Crystal	Space group	Functional	Formation energy per atom [eV atom⁻¹]
MgCdGa4O8	F-43m	LDA	-2.24